Simulation summary

We ran optB88-vdW//rev-vdW-DF2 on WOF2* → WOF* + F* on W(110) (remark: this method puts whole depositions too far uphill) and found that its reaction energy (each species adsorbed separately) is -0.29 eV.
We ran rev-vdW-DF2 on the reaction RhF2* → RhF* + F* on Al/Rh-terminated RhAl(110) (remark: this method puts whole depositions too far uphill) and found that its reaction energy (each species adsorbed separately) is 0.16 eV.